| formula | symmetry | case | functional | remark | result |
|---|---|---|---|---|---|
| MnAu4CuGa2 | P4/mmm, tetragonal | - | PET-OMat-S (machine-learned potential) | not the ground state | K_0 109 GPa |
| Ta2HfVC3 | Cm, monoclinic | - | PBEsol+DMFT | - | largest long-lived d-shell local moment in the paramagnetic state 0.207 μ_B; max. instantaneous d moment 1.798 μ_B; m*/m_band 1.147 |
| NbWIr6 | P-3m1, trigonal | - | PET-OMat-S (machine-learned potential) | - | formation energy from the elements -0.50 eV/atom |
| BaCaPH | P63mc | - | r2SCAN | - | θ_D from elastic constants 255.0 K |
| C6H4ClNO2 | P-1, triclinic | - | r²SCAN+rVV10 | - | computed min. direct gap 3.818 eV |
| Ni7Au2 | P-31m, trigonal | - | EAM (force field) | without LO-TO splitting | maximum zone-center phonon frequency (no LO-TO splitting) 257 cm^-1 |
| ReTiS4 | R3m | - | rev-vdW-DF2 | - | crystal density 5.599 g/cm3; average nearest-neighbor distance 2.414 Å; cell length a 3.284 Å; c-axis length 34.51 Å; average distance from the Ti site to its 6 nearest neighbors 2.425 Å |
| ZrTeSe4 | C2/m, monoclinic | - | r²SCAN+D3(BJ) | - | K_0 32 GPa |
| RaIrPtO6 | P-31c | - | HSE06 | doubtful: the run may have ended in a false, metastable or unconverged electronic or spin state | maximum site-projected spin moment 0.720 μ_B |
| PtMoS4 | C2/m | - | r²SCAN+rVV10 | - | average distance from the S site to its 3 nearest neighbors 2.412 Å |
| Pt3Ni5Ge3Si5 | Cm | - | HISS | - | computed electronic band gap 0.00 eV |
| LaAgZn2 | Fm-3m, cubic | - | r2SCAN | - | K_0 68 GPa |
| YCu2GeP | I4mm | - | HSEsol | - | density of states N(E) averaged over approximately E_F ± 0.2 eV 0.387 states/eV per atom |
| Lu3AlO6 | Cmc21, orthorhombic | biaxial ε_∥ = +1.2%, (100) plane | r2SCAN | - | m_e* 0.38 m_0 |
| Au2Sb3 | P63/mmc, hexagonal | - | r2SCAN | without LO-TO splitting | maximum zone-center phonon frequency (no LO-TO splitting) 119 cm^-1 |
| ScGeBiTe4 | - | nanosheet | HSEsol | - | computed min. direct gap 1.245 eV |